SCAN+rVV10 gives rhombohedral PbSnGa2Se2 (R3m, no. 160) (remark: doubtful: the cells may differ in a second way, such as a distortion that only some of them made, so their differences needn't come from the stated change) an E_form of -0.24 eV per atom. HSE06 gives MgAu5As (P4/mmm) a min. optical phonon freq. at Γ (imag. as negative) of 50.20 cm⁻¹. LDA gives monoclinic NiPtTe4 (P2/m, no. 10) a calculated energy gap of 0.00 eV. HSE12s predicts that tetragonal IrCeSi3 (I4mm, no. 107) (fixed LuIrSi3 cell) has an average DOS within approximately ±0.2 eV of the Fermi level of 0.445 states/eV per atom. PBEsol predicts that cubic CdSr4 (Pm-3m, no. 221) has an E_form of 0.01 eV per atom. N12 gives tetragonal SnSiO4 (I-4, no. 82) a V/N of 18.7 Å^3/atom. PBEsol gives YZnSn2 (P4/nmm) a min. optical phonon freq. at Γ (imag. as negative) of 56.74 cm⁻¹. PBEsol predicts that orthorhombic Li2KSbSe2S2 (Fmm2, no. 42) has an E_form of -0.83 eV per atom. PBEsol gives tetragonal CaGeO (P4/nmm, no. 129) an average DOS within approximately ±0.2 eV of the Fermi level of 0.213 states/eV per atom, a Drude plasma energy ħω_p averaged over directions of 6.512 eV, an in-plane Drude plasma frequency of 7.942 eV, a free-carrier plasma energy in the c direction of 1.037 eV, a directionally averaged resistivity–mean free path product of 13.27 10⁻¹⁶ Ω m² and a ρλ perpendicular to the c-axis of 8.948 10⁻¹⁶ Ω m². PBEsol+SOC gives hexagonal AlRbSi (P63/mmc, no. 194) (fixed KAlSi cell) a calculated direct gap Eg,dir of 0.531 eV. MS-PBEl predicts that monoclinic AlGa2B2N5 (Cm, no. 8) has an average electron effective mass of 0.41 m_0. PBEsol predicts that rhombohedral Y2AsTe (R-3m, no. 166) has a compression modulus of 74 GPa. HSE06 predicts that trigonal Cu2ScCaGe2 (P-3m1, no. 164) has an E_form of -0.61 eV per atom. optB88-vdW gives Ti3Mo2 (R-3m) an average DOS within approximately ±0.2 eV of the Fermi level of 1.327 states/eV per atom. r2SCAN predicts that orthorhombic Zn2SSe (Pmc21, no. 26) has a min. optical phonon freq. at Γ (imag. as negative) of 57.55 cm⁻¹, an average lattice thermal conductivity at 300 K of 17.07 W m-1 K-1 and an average κL at 300 K (isotopically pure) of 17.97 W m-1 K-1. PBEsol gives rhombohedral InGeTe2 (R-3m, no. 166) (+3% equibiaxial strain in (0001), other strain components zero) a ρλ perpendicular to the c-axis of 15.95 10⁻¹⁶ Ω m², a ρλ product along [001] of 13.28 10⁻¹⁶ Ω m², an E_strain of 16.41 meV per atom and a mean in-plane stress (negative in compression) of 2.966 GPa.